First-principles data

At the DFT (LDA) level, Cs<sub>2</sub>Ge<sub>2</sub>I<sub>2</sub>ClBr<sub>3</sub> (space group P1) shows an average I nearest-neighbor distance of 2.854 Å.
At the DFT-PBE level, Tl<sub>2</sub>ZnI<sub>2</sub>Cl<sub>2</sub> (space group P2<sub>1</sub>) shows an average I nearest-neighbor distance of 2.651 Å and an average Cl nearest-neighbor distance of 2.289 Å.